monoclinic Sn₃BiSe₆ (space group P2₁/m) | r2SCAN+rVV10 | layer exfoliation energy: 21.1 meV/Å² | energy per atom required to isolate a layer from the bulk: 57 meV atom⁻¹ | rigid-layer exfoliation energy: 25.7 meV/Å² | Fermi-level DOS of the isolated layer: 0.13 per eV per atom | monolayer WF: 4.61 eV
Ba4PtN (space group C2/m) | r2SCAN+rVV10 | layer exfoliation energy: 40.0 meV/Å² | energy per atom required to isolate a layer from the bulk: 212 meV atom⁻¹ | Fermi-level DOS of the isolated layer: 0.84 per eV per atom | monolayer WF: 2.84 eV | overall nucleus-to-nucleus thickness of the 2D sheet: 3.19 Å
orthorhombic TmO₂H₂Cl (space group Pnma) | r2SCAN+rVV10 (remark: 4f levels left out) | layer exfoliation energy: 50.8 meV/Å² | energy per atom required to isolate a layer from the bulk: 91 meV atom⁻¹ | monolayer ionization energy: 7.59 eV | monolayer electron affinity: 2.60 eV | overall nucleus-to-nucleus thickness of the 2D sheet: 5.27 Å
monoclinic IrTiTe₄ (space group P2/m) | r2SCAN+rVV10 | layer exfoliation energy: 20.7 meV/Å² | energy per atom required to isolate a layer from the bulk: 82 meV atom⁻¹ | interlayer binding energy for an energetically more favourable stacking: 21.9 meV/Å² | Fermi-level DOS of the isolated layer: 0.45 per eV per atom | monolayer WF: 4.84 eV
monoclinic NbTi₂Te₆ (space group C2/m) | r2SCAN+rVV10 | layer exfoliation energy: 21.2 meV/Å² | energy per atom required to isolate a layer from the bulk: 86 meV atom⁻¹ | interlayer binding energy for an energetically more favourable stacking: 23.5 meV/Å² | Fermi-level DOS of the isolated layer: 0.42 per eV per atom | monolayer WF: 4.86 eV
rhombohedral Y₈CN₃ (space group R3̄m) | r2SCAN+rVV10 | layer exfoliation energy: 131.9 meV/Å² | energy per atom required to isolate a layer from the bulk: 476 meV atom⁻¹ | interlayer binding energy for an energetically more favourable stacking: 135.6 meV/Å² | Fermi-level DOS of the isolated layer: 0.78 per eV per atom | monolayer WF: 3.91 eV
triclinic C₁₀H₁₈O₁₀Sr (space group P1̄) | r2SCAN+rVV10 | layer exfoliation energy: 24.6 meV/Å² | energy per atom required to isolate a layer from the bulk: 22 meV atom⁻¹ | rigid-layer exfoliation energy: 32.6 meV/Å² | monolayer ionization energy: 5.76 eV
trigonal AgErP₂Se₆ (space group P3̄1c) | r2SCAN+rVV10 (remark: 4f levels left out) | layer exfoliation energy: 16.5 meV/Å² | energy per atom required to isolate a layer from the bulk: 62 meV atom⁻¹ | monolayer ionization energy: 6.00 eV | monolayer electron affinity: 3.96 eV
orthorhombic La₂Te₄SeS (space group Amm2) | r2SCAN+rVV10 | layer exfoliation energy: 23.8 meV/Å² | energy per atom required to isolate a layer from the bulk: 55 meV atom⁻¹ | Fermi-level DOS of the isolated layer: 0.16 per eV per atom | monolayer WF: 4.94 eV | overall nucleus-to-nucleus thickness of the 2D sheet: 8.98 Å
LaI3 (space group Cmcm) | r2SCAN+rVV10 | layer exfoliation energy: 14.4 meV/Å² | energy per atom required to isolate a layer from the bulk: 80 meV atom⁻¹ | monolayer ionization energy: 6.30 eV | monolayer electron affinity: 3.78 eV
orthorhombic AlInS₃ (space group Cmc2₁) | r2SCAN+rVV10 | layer exfoliation energy: 16.0 meV/Å² | energy per atom required to isolate a layer from the bulk: 37 meV atom⁻¹ | monolayer ionization energy: 7.24 eV | monolayer electron affinity: 4.45 eV | overall nucleus-to-nucleus thickness of the 2D sheet: 7.12 Å
monoclinic MgSiS₃ (space group P2₁/m) | r2SCAN+rVV10 | layer exfoliation energy: 12.8 meV/Å² | energy per atom required to isolate a layer from the bulk: 27 meV atom⁻¹ | interlayer binding energy for an energetically more favourable stacking: 15.3 meV/Å² | monolayer ionization energy: 6.61 eV
orthorhombic AuAgTe₂ (space group Immm) | r2SCAN+rVV10 | layer exfoliation energy: 32.5 meV/Å² | energy per atom required to isolate a layer from the bulk: 145 meV atom⁻¹ | Fermi-level DOS of the isolated layer: 0.49 per eV per atom | monolayer WF: 4.43 eV | overall nucleus-to-nucleus thickness of the 2D sheet: 3.69 Å
NbBi (space group Pmma) | r2SCAN+rVV10 | layer exfoliation energy: 34.4 meV/Å² | energy per atom required to isolate a layer from the bulk: 111 meV atom⁻¹ | Fermi-level DOS of the isolated layer: 0.44 per eV per atom | monolayer WF: 4.13 eV | overall nucleus-to-nucleus thickness of the 2D sheet: 5.43 Å
orthorhombic BiSnSr (space group Cmcm) | r2SCAN+rVV10 | layer exfoliation energy: 37.1 meV/Å² | energy per atom required to isolate a layer from the bulk: 133 meV atom⁻¹ | Fermi-level DOS of the isolated layer: 0.37 per eV per atom | monolayer WF: 3.79 eV | overall nucleus-to-nucleus thickness of the 2D sheet: 6.76 Å
monoclinic BiHSe₂O₆ (space group Cc) | r2SCAN+rVV10 | layer exfoliation energy: 32.3 meV/Å² | energy per atom required to isolate a layer from the bulk: 61 meV atom⁻¹ | rigid-layer exfoliation energy: 48.6 meV/Å² | ΔV_vac across the monolayer: 0.67 eV